First-principles data

the aqueous cleavage of the Si-O bond of Si(NH2)3-OSiH3 (a cluster model of silicon oxynitride) by two HF, 3 further explicit waters, etchant at 1 mol/L, its parts already together, associative path by LC-ωPBE-D3(BJ)/SMD//B3LYP-D4 (remark: this method missed its lab check) → relative Gibbs energy of intermediate 3 (adduct, 25 °C, separated reactants = 0) -111.3 kJ/mol, fourth transition-state free energy with respect to infinitely separated reactants (silicon–oxygen bond cleavage, 25 °C) -32.4 kJ/mol, relative free energy of the product complex (PC) at 25 °C, with the sum of the isolated reactants set to zero -88.6 kJ/mol
attack of HF(aq) that breaks the Si–N bond of Si(NH2)2(OH)-NHSiH3 (a cluster representing silicon nitride), 4 additional explicit H₂O, etchant at 1 mol L⁻¹, associative reaction path by ωB97M-V/C-PCM//B3LYP-D4 (remark: this method missed its lab check) → relative Gibbs energy of intermediate 3 (adduct, 25 °C, separated reactants = 0) -3.3 kJ/mol, fourth transition-state free energy with respect to infinitely separated reactants (silicon–nitrogen bond cleavage, 25 °C) 3.5 kJ/mol, relative free energy of the product complex (PC) at 25 °C, with the sum of the isolated reactants set to zero -51.8 kJ/mol
the aqueous cleavage of the Si-N bond of Si(CH3)(NH2)2-NHSiH3 (a cluster model of SiCN) by HF2⁻ with NH4⁺, 3 further explicit waters, etchant at 1 mol/L, its parts already together, associative path by PBE0-D3(BJ)/SMD//B3LYP-D4 (remark: this method missed its lab check) → relative Gibbs energy of intermediate 3 (adduct, 25 °C, separated reactants = 0) -26.9 kJ/mol, fourth transition-state free energy with respect to infinitely separated reactants (hydrogen transfer, 25 °C) -8.7 kJ/mol, ΔG for forming the fourth intermediate, an adduct, from the isolated reactants at 25 °C -6.9 kJ/mol, free energy ΔG at 25 °C of transition state 5 (transfer of hydrogen) relative to the free reactants 5.0 kJ/mol, G(fifth intermediate, adduct) − G(separated reactants) at 25 °C 4.5 kJ/mol, Gibbs free energy of TS6 (Si-N bond cleavage) relative to the separated reactants at 25 °C 8.2 kJ/mol
the aqueous cleavage of the Si-P bond of SiF3-PH2 (a cluster model of phosphorus-doped silicon) by HF, 3 further explicit waters, etchant at 1 mol/L, associative path by DLPNO-CCSD(T)/CBS//B3LYP-D4 plus ωB97M-V/SMD solvation (remark: this method missed its lab check) → relative Gibbs energy of intermediate 3 (adduct, 25 °C, separated reactants = 0) -60.5 kJ/mol, free-energy change at 25 °C on going from the separated reactants to the fourth transition state (in which Si–P breaks and H is transferred) -38.8 kJ/mol, relative free energy of the product complex (PC) at 25 °C, with the sum of the isolated reactants set to zero -83.5 kJ/mol